Q: What does ωB97M-V/SMD//B3LYP-D4 with 12 explicit outer waters give for aqueous [La(C3H3O4)(H2O)8]²⁺ (tricapped trigonal prismatic, singlet, ligand bound by 1 carboxyl O, protonated at carboxyl O; ligand, in any protonation state: malonate)?
A: The total IAO charge on the outer water molecules is 0.40 e.

Q: What does rev-vdW-DF2 with HSE06 band edges give for oxygen at the selenium position (O_Se) in Ge₄Se₃S in #2 (ordered alloy, 2i site 3-fold coordinated by Ge, average bond length 2.56 Å, elemental reservoirs) (remark: not checked against measurements)?
A: The formation energy with the Fermi level at midgap is -1.35 eV and the ground-state defect charge for EF − EV = Eg/2 is 0.00 e.

Task: estimate the LAK on r2SCAN geometries result for GaN (space group P63mc) doped with 2.7×10²¹ cm⁻³ P (6.25% of the N sublattice) (periodically repeated neutral dopants, lattice constants fixed at the undoped r2SCAN values, no SOC) (remark: not checked against measurements).
Answer: number of free carriers each dopant contributes to the host bands 0.00

Task: estimate the r2SCAN+rVV10 result for Pca2₁ HfO₂ with Si on 6.25% and Ti on 6.25% of the cation sites (cell and ions relaxed to zero stress, single Hf₂₈Si₂Ti₂O₆₄ SQS cell) (remark: the polar phase is strongly distorted).
Answer: effective number of nearest neighbors of Si 4.9, mean bond length at Si sites 1.762 Å, effective number of nearest neighbors of Hf 6.3, mean bond length at Hf sites 2.108 Å, effective number of nearest neighbors of Ti 5.4 and mean bond length at Ti sites 1.951 Å

Task: estimate the ωB97M-V//r2SCAN+rVV10 result for the ligand transfer F* + SiHCl3 → Cl* + SiHFCl2, which hands Cl to a top La atom (originally bonded to 9 F) on LaF₃(0001) slab (simulation cell with a 1.33 nm² cross-section parallel to the surface) (remark: r2SCAN+rVV10 missed its lab check on barriers; a higher saddle may lie on the way; other bonds change too).
Answer: activation barrier relative to the adsorbed state 0.20 eV, ETS − E_separated reactants -0.61 eV and ETS − E_products(ads) 0.64 eV

Q: What does TASK on r2SCAN geometries give for ZnTe:Ga (F-43m, [Ga] = 1.1×10²¹ cm⁻³, 6.25% of the Zn sublattice) (non-SOC calculation, ordered array of charge-neutral dopants, undoped r2SCAN+rVV10 cell parameters) (remark: not checked against measurements)?
A: The calculated average position of the spin-minority impurity-derived gap band with respect to the valence band top is 2.47 eV, the calculated lowest energy of the in-gap impurity band in the minority-spin channel with respect to the valence band edge is 2.12 eV, the calculated energy above Ev of the top of the minority-spin impurity band in the band gap is 2.56 eV, the minority-spin in-gap impurity band filling is 0.0 %, the percentage gallium character of the dopant-induced in-gap band in the minority spin channel is 34 % and the weight of the minority-spin in-gap impurity band on the neighbors of Ga is 46 %.

Task: estimate the ωB97M-V//r2SCAN+rVV10 result for Si₂Cl₆ on the bare GaAs(110) surface (coverage 0.74 per nm², reacted: split into Si2Cl5 (on As) and Cl (on Ga), 1 Si-Cl bond opened) (remark: the same calculation in r2SCAN+rVV10 missed its lab check; other products may be lower).
Answer: adsorption energy with surface reaction, referenced to the gas-phase molecule (exothermic negative) -1.61 eV

Task: estimate the optB88-vdW//rev-vdW-DF2 result for CH₃CH₂OH* → CH₃CHOH* + H* on Mo(110) already carrying 2.9 × 10¹⁴ (CH₃)₃CN/cm² (1.75 nm² of surface per periodic cell) (remark: the same calculation in rev-vdW-DF2 missed its lab check on clean surfaces' barriers; any barrier to entering the layer is left out).
Answer: ETS − E(gas-phase reactant) 0.11 eV